Relaxed structures from a DFT study of these cases, among others:
- the reaction Ni(OCH3)* + F* + CH3OH(g) → Ni(OCH3)2* + HF(g) at a top Ni atom (originally bonded to 5 F) on NiF2(110)
- the reaction Ni(OCH3)2* → Ni vacancy + Ni(OCH3)2(g) at a top Ni atom (originally bonded to 5 F) on NiF2(110)
- the reaction Ni* + 2 F* → Ni vacancy + NiF2(g) at a top Ni atom (originally bonded to 5 F) on NiF2(110)
- the reaction Ni* + 2 F* + 2 CH3OH(g) → Ni vacancy + Ni(OCH3)2(g) + 2 HF(g) at a top Ni atom (originally bonded to 5 F) on NiF2(110)
- the vacancy left by removing a top Ni atom (originally bonded to 5 F) and 2 F on NiF2(110)
- the etch reaction NiF2(s) + 2 CH3OH(g) → Ni(OCH3)2(g) + 2 HF(g) of bulk NiF2 (P42/mnm)
- the reaction Ni(OCH3)* + F* + Si(CH3)3(OCH3)(g) → Ni(OCH3)2* + SiF(CH3)3(g) at a top Ni atom (originally bonded to 5 F) on NiF2(110)
- the reaction Ni* + 2 F* + 2 Si(CH3)3(OCH3)(g) → Ni vacancy + Ni(OCH3)2(g) + 2 SiF(CH3)3(g) at a top Ni atom (originally bonded to 5 F) on NiF2(110)

They can include metastable forms and reference structures, such as a clean host or a free molecule. Learned potentials proposed many of the starting structures, and made any amorphous part.

A slab (C2F70H6Ni36O2), relaxed in r2SCAN+rVV10 with the first 30 atoms held:
116
Lattice="11.2599 0 0 -3.6543 10.6504 0 0 0 30" pbc="T T F"
F 0.008 0.012 6.001
F 8.783 1.787 6
F 6.296 3.562 6.001
F 3.811 5.337 6.001
F 1.325 7.111 6
F -1.161 8.887 6.001
F 2.423 0.765 7.205
Ni 10.013 0.883 7.187
F 6.344 1 7.158
F -0.063 2.54 7.206
Ni 7.528 2.658 7.186
F 3.859 2.776 7.16
F 8.711 4.315 7.204
Ni 5.042 4.434 7.188
F 1.372 4.551 7.16
F 6.225 6.09 7.204
Ni 2.556 6.208 7.188
F -1.113 6.326 7.159
F 3.739 7.865 7.205
Ni 0.071 7.983 7.187
F 7.661 8.101 7.16
F 1.253 9.64 7.204
Ni -2.415 9.759 7.188
F 5.175 9.876 7.16
Ni 4.384 0.884 7.308
Ni 1.899 2.659 7.31
Ni -0.588 4.435 7.309
Ni 8.187 6.209 7.308
Ni 5.702 7.985 7.309
Ni 3.214 9.76 7.309
F 8.758 1.756 8.556
F 6.274 3.53 8.553
F 3.791 5.309 8.554
F 1.306 7.084 8.557
F -1.181 8.857 8.557
F 7.592 10.633 8.558
F 4.393 0.912 9.245
F 1.905 2.685 9.249
F 8.213 6.227 9.249
F 5.724 8.001 9.247
F 3.232 9.781 9.244
F -0.572 4.457 9.25
Ni 0.005 0.012 10.537
Ni 5.628 0.006 10.527
F 2.006 0.176 10.518
Ni 3.136 1.785 10.536
Ni 8.778 1.782 10.536
F -0.484 1.96 10.514
Ni 0.656 3.563 10.545
Ni 6.289 3.553 10.527
F 8.292 3.731 10.516
Ni -1.817 5.325 10.545
Ni 3.81 5.334 10.528
F 5.815 5.505 10.512
Ni 1.321 7.105 10.537
Ni 6.964 7.103 10.535
F 3.323 7.283 10.517
Ni -1.167 8.876 10.537
Ni 4.471 8.882 10.527
F 0.833 9.053 10.517
F 6.776 1.604 10.556
F 4.284 3.384 10.551
F 1.809 5.157 10.555
F -0.677 6.927 10.554
F 8.093 8.712 10.557
F 5.612 10.484 10.555
F 4.371 0.88 11.809
F 1.863 2.638 11.828
F 8.222 6.231 11.829
F 5.713 7.985 11.81
F 3.215 9.757 11.805
F -0.587 4.436 11.852
F 0.036 0.057 12.522
F 8.816 1.813 12.516
F 6.298 3.569 12.501
F 3.831 5.361 12.502
F 1.311 7.113 12.52
F -1.167 8.869 12.524
Ni 4.376 0.89 13.744
Ni 5.738 8.018 13.744
Ni 3.23 9.779 13.738
F 6.336 1.015 13.849
Ni 1.893 2.703 13.771
F 3.877 2.795 13.834
F 8.695 4.282 13.848
Ni -0.574 4.452 13.811
F 1.416 4.625 13.823
Ni 8.219 6.203 13.773
F 1.264 9.648 13.846
F 5.198 9.912 13.813
F 2.419 0.794 13.919
Ni 10.05 0.935 13.898
Ni 7.52 2.657 13.857
Ni 5.057 4.454 13.864
F 6.236 6.115 13.869
Ni 2.594 6.25 13.86
F 3.78 7.895 13.885
Ni 0.065 7.974 13.903
F 7.697 8.115 13.888
Ni -2.399 9.781 13.872
O -0.02 2.579 14.265
O -1.126 6.328 14.259
F 8.695 1.707 15.08
F 6.289 3.552 15.061
F 3.809 5.332 15.061
F 1.411 7.187 15.084
F -1.107 8.996 15.089
F 7.557 10.552 15.086
C 0.103 2.681 15.717
C -1.254 6.226 15.711
H 0.64 3.603 15.979
H -1.787 5.302 15.971
H 0.644 1.812 16.095
H -1.802 7.093 16.086
H -0.894 2.683 16.162
H -0.26 6.231 16.16

A slab (C2F70H6Ni36O2), relaxed in r2SCAN+rVV10 with the first 30 atoms held:
116
Lattice="11.2599 0 0 -3.6543 10.6504 0 0 0 30" pbc="T T F"
F 0.008 0.012 6.001
F 8.783 1.787 6
F 6.296 3.562 6.001
F 3.811 5.337 6.001
F 1.325 7.111 6
F -1.161 8.887 6.001
F 2.423 0.765 7.205
Ni 10.013 0.883 7.187
F 6.344 1 7.158
F -0.063 2.54 7.206
Ni 7.528 2.658 7.186
F 3.859 2.776 7.16
F 8.711 4.315 7.204
Ni 5.042 4.434 7.188
F 1.372 4.551 7.16
F 6.225 6.09 7.204
Ni 2.556 6.208 7.188
F -1.113 6.326 7.159
F 3.739 7.865 7.205
Ni 0.071 7.983 7.187
F 7.661 8.101 7.16
F 1.253 9.64 7.204
Ni -2.415 9.759 7.188
F 5.175 9.876 7.16
Ni 4.384 0.884 7.308
Ni 1.899 2.659 7.31
Ni -0.588 4.435 7.309
Ni 8.187 6.209 7.308
Ni 5.702 7.985 7.309
Ni 3.214 9.76 7.309
F 8.759 1.756 8.556
F 6.275 3.53 8.553
F 3.791 5.309 8.553
F 1.306 7.084 8.557
F -1.181 8.858 8.558
F 7.593 10.633 8.557
F 4.391 0.909 9.246
F 1.902 2.682 9.25
F 8.21 6.224 9.249
F 5.721 7.998 9.247
F 3.228 9.779 9.245
F -0.574 4.453 9.251
Ni 0.004 0.01 10.537
Ni 5.627 0.004 10.527
F 2.005 0.174 10.521
Ni 3.134 1.783 10.535
Ni 8.776 1.78 10.536
F -0.486 1.959 10.517
F 4.281 3.38 10.547
Ni 0.654 3.562 10.545
Ni 6.287 3.551 10.527
F 8.29 3.728 10.52
Ni -1.818 5.323 10.545
Ni 3.809 5.332 10.528
F 5.814 5.503 10.515
Ni 1.319 7.103 10.537
Ni 6.963 7.101 10.536
F 3.321 7.281 10.52
Ni -1.168 8.873 10.538
Ni 4.47 8.88 10.527
F 0.832 9.052 10.519
F 6.775 1.602 10.553
F 1.807 5.155 10.553
F -0.678 6.925 10.55
F 8.092 8.711 10.554
F 5.61 10.482 10.55
F 4.372 0.88 11.809
F 1.863 2.637 11.827
F 8.223 6.231 11.829
F 5.712 7.986 11.81
F 3.215 9.758 11.804
F -0.587 4.434 11.851
F 0.03 0.051 12.522
F 8.812 1.806 12.517
F 6.292 3.563 12.501
F 3.827 5.354 12.502
F 1.305 7.107 12.519
F -1.171 8.862 12.524
Ni 4.373 0.885 13.744
Ni 5.735 8.014 13.744
Ni 3.227 9.774 13.738
Ni 1.89 2.7 13.771
F 3.874 2.791 13.838
F 8.692 4.278 13.846
Ni -0.578 4.448 13.811
F 1.413 4.621 13.826
Ni 8.216 6.199 13.773
F 1.261 9.643 13.841
F 5.194 9.909 13.817
F 2.415 0.792 13.914
Ni 10.047 0.931 13.898
F 6.333 1.01 13.854
Ni 7.516 2.654 13.858
Ni 5.054 4.45 13.864
F 6.233 6.111 13.865
Ni 2.591 6.247 13.86
F 3.777 7.891 13.88
Ni 0.062 7.969 13.903
F 7.693 8.111 13.893
Ni -2.402 9.777 13.872
O -0.023 2.575 14.264
O -1.128 6.323 14.26
F 8.694 1.704 15.079
F 6.286 3.551 15.062
F 3.809 5.33 15.061
F 1.408 7.185 15.084
F -1.108 8.994 15.088
F 7.554 10.551 15.086
C 0.1 2.676 15.716
C -1.249 6.217 15.713
H 0.636 3.599 15.978
H -1.814 5.311 15.971
H 0.643 1.808 16.094
H -1.759 7.102 16.097
H -0.896 2.676 16.161
H -0.251 6.181 16.153
